Calculated properties

| Crystal | Space group | Case | Functional | Remark | Result |
|---|---|---|---|---|---|
| wurtzite GaN | P63mc | Au dopant on a Ga site (Au_{Ga}), charge +1, spin 3/2, about C3v symmetry, nucleus: Ga with 4 N at 1.93 to 1.95 Å, 3.24 Å from the atom with the most spin, mean of 6 alike | PBEsol on HSE06 geometries | the isotropic part lacks core polarization | A_iso(⁶⁹Ga) -12.5 MHz; b(⁶⁹Ga) (axial hf term, A∥ = a + 2b) -1.01 MHz |
| 3C-SiC | F-43m | Cl on C's site, charge +2, 1 unpaired electron, no free-carrier scattering, 1e20 defects/cm³ | PBEsol (partly with r²SCAN force constants) + T-matrix and Boltzmann transport | the same calculation in r2SCAN missed its lab check on dopants that give free carriers; the defect's scattering is probably a little low; leaves out scattering by the defect's spin or reorientation; may not be converged in the phonon mesh; from a small supercell, whose images affect the defect strongly | relative lowering of the 300 K lattice thermal conductivity 53 %; additional thermal resistivity at 300 K 2.4 m K/kW |
| process Si(OH)3(SiH2CH3) + H2O2 → Si(OH)3(OSiH2CH3) + H2O in the aqueous phase | - | undissociated molecules at 1 mol/L in pure water, no explicit solvent | ωB97M-V/C-PCM//B3LYP-D4 | checked against only a few measurements | ΔG_rxn at 25 °C -561.1 kJ mol⁻¹ |
| HfSiO4 | I41/amd | B on Si's site, net spin 2 μB at charge +1 and 1 μB at charge 0 | r2SCAN meta-GGA | the same atoms are lower as another defect; one charge would lose its carrier to a band; such energies were too low in their lab check | vertical transition energy for radiative electron capture, initial charge state +1 5.33 eV; E_abs for hole photoemission to the valence band from q = +1 (vertical) 0.67 eV |